Simulation summary

A molybdenum-on-titanium substitution in rutile titanium(IV) oxide (P42/mnm) (charge +1, spin 1/2, about Cs symmetry, nucleus: Ti with 6 O at 1.91 to 2.02 Å, 2.99 Å from the atom with the most spin, mean of 2 alike) was studied in HSE06 (remark: hardly checked against measurements for such a metal; its structure isn't quite that of the measured centre), where its smallest-magnitude principal value of the ⁴⁷Ti hyperfine tensor equals -8.51 MHz, its intermediate-magnitude principal value of the ⁴⁷Ti hyperfine tensor equals -9.21 MHz, its ⁴⁷Ti principal hyperfine coupling constant (largest in magnitude) equals -9.77 MHz and its a_iso^core(⁴⁷Ti) equals 0.42 MHz.